First-principles data

According to PBEsol+D3(BJ), AgHgLiSiTe4 in I-4 has a hole mass (harmonic mean over directions) of 0.237 m_e.

At the WC level, CaCd2Cs2S4 in C2/m shows a hole mass (harmonic mean over directions) of 0.768 m_e.

According to LDA, Al2AsPSe8 in C2 (remark: doubtful: the gap is so narrow that the bands may be inverted) has a hole mass (harmonic mean over directions) of 0.546 m_e.

At the GLLB-SC level, Se2Sr3Te in P-3m1 shows a hole mass (harmonic mean over directions) of 0.574 m_e.

At the HSE06 level, MnNbO7Sc2 in Cm (remark: doubtful) shows a hole mass (harmonic mean over directions) of 3.792 m_e.

At the r2SCAN+D3(BJ)-ATM level, ordered BeCd0.5Zn0.5Se2 in P3m1 shows a hole mass (harmonic mean over directions) of 0.472 m_e.

According to r2SCAN, BaIn2PbO6 in R-3 (remark: doubtful) has a hole mass (harmonic mean over directions) of 2.138 m_e.

At the r2SCAN level, Cd2S3Sr in Immm shows a hole mass (harmonic mean over directions) of 0.492 m_e.

According to PBEsol, Lu2O5Sr3Te in P4/mmm (remark: doubtful) has a hole mass (harmonic mean over directions) of 0.678 m_e.

At the LDA level, ordered Zr0.5Ti1.5N2O in Amm2 (remark: doubtful) shows a hole mass (harmonic mean over directions) of 0.491 m_e.

According to r2SCAN+D3(BJ)-ATM, ordered Sn0.5Si0.5Ge2N4 in Pm (remark: doubtful) has a hole mass (harmonic mean over directions) of 4.524 m_e.

At the MS1 level, AuFrSe in Cmcm (remark: doubtful) shows a hole mass (harmonic mean over directions) of 0.269 m_e.

At the LDA level, Br6CaPb2 in R-3m shows a hole mass (harmonic mean over directions) of 0.789 m_e.

According to r2SCAN, Mg5S2Se2Te2Zn in P1 has a hole mass (harmonic mean over directions) of 0.689 m_e, a highest zone-centre vibration of the computed cell of 336.7 cm⁻¹ and an energy of mixing from Zn3SSeTe and Mg3SSeTe in the Cm structure of 15.74 meV/atom.

According to r2SCAN+rVV10, ordered NaMgSb0.5As0.5 in P4mm (superlattice period 1 + 1) has a hole mass (harmonic mean over directions) of 0.460 m_e.

At the WC level, Be2Cd3SSe4 in Imm2 shows a hole mass (harmonic mean over directions) of 0.716 m_e.

At the r2SCAN+D3(BJ)-ATM level, Al4SiO8 in C2/m shows a hole mass (harmonic mean over directions) of 5.904 m_e.

At the PBEsol+D3 level, MgCd3Zn2Se6 in P3m1 shows a hole mass (harmonic mean over directions) of 0.273 m_e.

At the r2SCAN level, ordered Ba1.5Sr0.5Ag2Se3 in Cm shows a hole mass (harmonic mean over directions) of 0.505 m_e and an energy of mixing from Ba2Ag2Se3 and Sr2Ag2Se3 in the C2/m structure of -7.657 meV/atom.

At the GLLB-SC level, Se2SnSr in Cm shows a hole mass (harmonic mean over directions) of 0.156 m_e.

According to TASK, F6InTa in R-3m has a hole mass (harmonic mean over directions) of 1.698 m_e.

At the TASK level, ordered Rb0.75K0.25I in Cmmm shows a hole mass (harmonic mean over directions) of 1.583 m_e.

At the TASK level, Br2ISc in C2/m shows a hole mass (harmonic mean over directions) of 0.349 m_e.

At the r2SCAN level, AgCaPSr in F-43m (remark: doubtful: the gap is so narrow that the bands may be inverted) shows a hole mass (harmonic mean over directions) of 0.104 m_e.